Computed values

GGA-PBE run on YAlO3 (R32) finished: density = 4.677 g/cm³, mean distance to the nearest neighbour = 2.025 Å, lattice constant a = 5.377 Å, lattice constant c = 13.94 Å, mean distance from Y to its 6 nearest neighbours = 2.278 Å; vs lab value: YAlO3 (orthorhombic, Pnma): density = 5.35 g/cm³ (single crystal, undoped)